Computed values

compound, symmetry, case, functional, result, measured
Sc3O, P-3m1, -, r2SCAN, density 3.31 g/cm³; energy above competing phases 71 meV/atom; cohesive energy 5.27 eV/atom; states at Fermi level 0.45 per eV per atom, -
Ge1 Hf2 O8 Sn1, I4̄2m, -, r2SCAN, density 8.67 g/cm³; energy above competing phases 83 meV/atom; cohesive energy 6.30 eV/atom, -
In4As3P, P-43m, -, r2SCAN+rVV10, density 5.41 g/cm³; energy above competing phases 3 meV/atom; cohesive energy 3.27 eV/atom, -
Ag2 F12 Na1 Y3, P3, -, r2SCAN, density 5.40 g/cm³; energy above competing phases 7 meV/atom; cohesive energy 5.22 eV/atom, -
Ag2 Hg2 S4 Se1 Si1, P2₁, spin polarisation off, r2SCAN, density 5.98 g/cm³; cohesive energy 2.92 eV/atom, -
Bi4 Na1 S7, P3̄m1, -, r2SCAN+rVV10, density 5.99 g/cm³; energy above competing phases 95 meV/atom; cohesive energy 3.22 eV/atom; states at Fermi level 0.49 per eV per atom, -
tetragonal dimolybdenum nitride, -, -, r2SCAN, density 9.53 g/cm³; cohesive energy 5.67 eV/atom; states at Fermi level 0.675 per eV per atom, "density 9.3 g/cm³ (β, tetragonal)"
Ni7 Si16, Fm3̄m, spin polarisation off, r2SCAN, density 4.67 g/cm³; cohesive energy 4.92 eV/atom; states at Fermi level 0.281 per eV per atom, -